Simulation summary

ordered Si<sub>0.5</sub>Ge<sub>0.5</sub> (P6<sub>3</sub>/mmc) was studied in r2SCAN meta-GGA, where its density of states within about 0.2 eV of the Fermi level equals 0.337 states/eV per atom and its energy relative to the Imm2 structure equals 457.5 meV/atom.